| Crystal | Symmetry | Theory | Result |
|---|---|---|---|
| TaWMoAsP2 | Cm, no. 8 | LDA | average distance from P to its 6 nearest neighbors 2.476 Å; average distance from As to its 6 nearest neighbors 2.518 Å |
| Ta2Nb2As4SbP3 | Cm | PBEsol | average distance from P to its 6 nearest neighbors 2.682 Å; average distance from Sb to its 6 nearest neighbors 2.749 Å |
| Ta3Nb3As5P | Cm, no. 8 | r2SCAN | average distance from P to its 6 nearest neighbors 2.554 Å; average distance from As to its 6 nearest neighbors 2.620 Å |